{"compound": "yttrium tantalum nitride YTaN2", "space_group": "#194", "method": "TM", "electronic density of states near the Fermi level (within about 0.2 eV) [states/eV per atom]": 0.037}
{"compound": "intermetallic FeCd2", "space_group": "#63", "system": "with the lattice vectors of FeZn2", "method": "GGA-PBEsol", "electronic density of states near the Fermi level (within about 0.2 eV) [states/eV per atom]": 0.390, "electron spin polarization in an energy window around EF [%]": -18.82, "largest atomic spin magnetic moment [μ_B]": 2.088}
{"compound": "Hf2V3Pt", "space_group": "R-3m", "system": "+0.75% uniaxial strain along [0001]", "method": "HSEsol+SOC", "electronic density of states near the Fermi level (within about 0.2 eV) [states/eV per atom]": 0.579, "E(ε) − E(0) [meV per atom]": 0.660, "uniaxial normal stress (compression negative) [GPa]": 1.961}
{"compound": "intermetallic BaAgGa6", "space_group": "#123", "method": "HSE", "electronic density of states near the Fermi level (within about 0.2 eV) [states/eV per atom]": 0.271}
{"compound": "infinite-layer LaNiO2", "system": "(100) plane strained biaxially by -3%, remaining dimensions unchanged", "method": "HSE", "electronic density of states near the Fermi level (within about 0.2 eV) [states/eV per atom]": 0.068, "electron spin polarization in an energy window around EF [%]": 67.32, "largest atomic spin magnetic moment [μ_B]": 0.984}
{"compound": "zirconium ruthenium boride ZrRu3B", "space_group": "#221", "method": "HSE", "electronic density of states near the Fermi level (within about 0.2 eV) [states/eV per atom]": 0.279, "isotropic shear modulus μ (Hill approximation) [GPa]": 171.8, "polycrystalline Young's modulus (Hill) [GPa]": 424.0, "single-crystal elastic constant C11 [GPa]": 545.7, "single-crystal elastic constant C12 [GPa]": 126.2, "single-crystal elastic constant C44 [GPa]": 150.2}
{"compound": "Nb2N", "space_group": "R-3m", "system": "at 8 GPa", "method": "r2SCAN+SOC", "electronic density of states near the Fermi level (within about 0.2 eV) [states/eV per atom]": 0.663, "mean Fermi velocity ⟨vF⟩ [10⁵ m/s]": 4.131}
{"compound": "D022 VNi3", "system": "+0.75% biaxial strain parallel to (001)", "method": "GGA-PBEsol", "electronic density of states near the Fermi level (within about 0.2 eV) [states/eV per atom]": 0.658, "mean Fermi velocity ⟨vF⟩ [10⁵ m/s]": 2.719, "E(ε) − E(0) [meV per atom]": 1.259, "direction-averaged in-plane stress σip (positive for tension) [GPa]": 2.509}
{"compound": "titanium gold telluride Ti6AuTe2", "space_group": "#189", "method": "SCAN", "remark": "doubtful: the average over energy may be far from the value at the Fermi level itself, and can even change the other way", "electronic density of states near the Fermi level (within about 0.2 eV) [states/eV per atom]": 0.596}
{"compound": "VRhSb", "space_group": "F-43m", "system": "at 7.5 GPa", "method": "HSE", "electronic density of states near the Fermi level (within about 0.2 eV) [states/eV per atom]": 0.433, "electron spin polarization in an energy window around EF [%]": 49.94, "largest atomic spin magnetic moment [μ_B]": 1.416}
{"compound": "Hf2ZrSe4Te2", "space_group": "#156", "method": "rVV10", "electronic density of states near the Fermi level (within about 0.2 eV) [states/eV per atom]": 0.222}
{"compound": "intermetallic LaSn2", "space_group": "#227", "method": "r²SCAN", "electronic density of states near the Fermi level (within about 0.2 eV) [states/eV per atom]": 0.731, "directionally averaged bare plasma frequency [eV]": 4.925, "bulk resistivity × MFP, directional mean [10⁻¹⁶ Ω m²]": 13.41}